When the intermetallic Sc4Rh3Cu (110) surface (P4/mmm) (6.7 Å film) is calculated with DFT (r2SCAN), the average nearest-neighbor distance is 2.700 Å, the film thickness (nucleus to nucleus) is 4.643 Å and the minimum nearest-neighbour distance is 2.606 Å.